Simulation summary

Crystal	Case	Theory	M_tot (q = +2) [μ_B]	M_tot (q = 0) [μ_B]	M_tot (q = -1) [μ_B]	M_tot (q = -3) [μ_B]
baddeleyite-type HfO₂	complex formed by a Sc-on-Hf substitution and a Sn-on-Hf substitution (Sc_Hf–Sn_Hf)	DFT-HSE06	1	1	0	0